We ran DFT (r2SCAN) on a neutral vacant Al site (next to 12 Al) in Al$_{4}$CuCo (P3m1, no. 156) (24 atoms/cell) and found that its mean radial shift ⟨Δr⟩ of the defect's first neighbours (negative if inward) is -0.021 Å and its max. displacement of host atoms is 0.056 Å.